Tl2Ru2O7 (Fd-3m) by r²SCAN -> mass density 9.00 g cm⁻³, energy relative to the most stable decomposition products -6 meV/atom, cohesive energy per atom 4.37 eV atom⁻¹
SrIn2N2 (R-3m) by r²SCAN -> mass density 6.51 g cm⁻³, energy relative to the most stable decomposition products -36 meV/atom, cohesive energy per atom 3.69 eV atom⁻¹
tetragonal La<sub>4</sub>Zn<sub>2</sub>O (I4/mmm) by r2SCAN+rVV10 -> mass density 6.26 g cm⁻³, energy relative to the most stable decomposition products 42 meV/atom, cohesive energy per atom 4.34 eV atom⁻¹, DOS(E<sub>F</sub>) 0.41 per eV per atom
La6Fe9Al4As (I4/mcm) by r²SCAN -> mass density 6.22 g cm⁻³, energy relative to the most stable decomposition products 53 meV/atom, cohesive energy per atom 4.46 eV atom⁻¹, DOS(E<sub>F</sub>) 0.80 per eV per atom
hexagonal AcHgTl (P6<sub>3</sub>/mmc) by r2SCAN+rVV10 -> mass density 11.57 g cm⁻³, energy relative to the most stable decomposition products 8 meV/atom, cohesive energy per atom 2.84 eV atom⁻¹, DOS(E<sub>F</sub>) 0.59 per eV per atom
Ca2Al3Sn (Cm) by r²SCAN -> mass density 3.26 g cm⁻³, energy relative to the most stable decomposition products 62 meV/atom, cohesive energy per atom 3.40 eV atom⁻¹, DOS(E<sub>F</sub>) 0.48 per eV per atom
orthorhombic Y<sub>2</sub>ZrN<sub>2</sub> (Immm) by r²SCAN -> mass density 5.88 g cm⁻³, energy relative to the most stable decomposition products 128 meV/atom, cohesive energy per atom 6.17 eV atom⁻¹, DOS(E<sub>F</sub>) 0.60 per eV per atom
hexagonal Nb<sub>2</sub>Zn<sub>3</sub>Al (P6<sub>3</sub>/mmc) by r²SCAN -> mass density 7.58 g cm⁻³, energy relative to the most stable decomposition products -8 meV/atom, cohesive energy per atom 3.80 eV atom⁻¹, DOS(E<sub>F</sub>) 0.40 per eV per atom
orthorhombic CaPdGe (Imm2) by r²SCAN -> mass density 6.12 g cm⁻³, energy relative to the most stable decomposition products -4 meV/atom, cohesive energy per atom 4.19 eV atom⁻¹, DOS(E<sub>F</sub>) 0.40 per eV per atom
Tb4GeTe3 (Cmmm) by r2SCAN+rVV10 -> mass density 7.99 g cm⁻³, energy relative to the most stable decomposition products 5 meV/atom, DOS(E<sub>F</sub>) 0.36 per eV per atom
Pd13Te2 (C2/m) by r²SCAN -> mass density 11.49 g cm⁻³, energy relative to the most stable decomposition products 20 meV/atom, cohesive energy per atom 4.00 eV atom⁻¹, DOS(E<sub>F</sub>) 0.64 per eV per atom
AgGeInS4 (#82) by r2SCAN+rVV10 -> mass density 4.37 g cm⁻³, energy relative to the most stable decomposition products 18 meV/atom, cohesive energy per atom 3.65 eV atom⁻¹
monoclinic InSbS<sub>4</sub> (P2/m) by r2SCAN+rVV10 -> mass density 4.38 g cm⁻³, energy relative to the most stable decomposition products 66 meV/atom, cohesive energy per atom 3.36 eV atom⁻¹
orthorhombic Y<sub>4</sub>GeTe<sub>3</sub> (Cmmm) by r2SCAN+rVV10 -> mass density 5.95 g cm⁻³, energy relative to the most stable decomposition products 3 meV/atom, cohesive energy per atom 5.15 eV atom⁻¹, DOS(E<sub>F</sub>) 0.37 per eV per atom
GeP2S6 (R3) by r2SCAN+rVV10 -> mass density 2.84 g cm⁻³, energy relative to the most stable decomposition products 14 meV/atom, cohesive energy per atom 3.55 eV atom⁻¹
cubic HfTi<sub>2</sub>N<sub>4</sub> (Fd-3m) by r²SCAN -> mass density 6.78 g cm⁻³, energy relative to the most stable decomposition products 111 meV/atom, cohesive energy per atom 6.63 eV atom⁻¹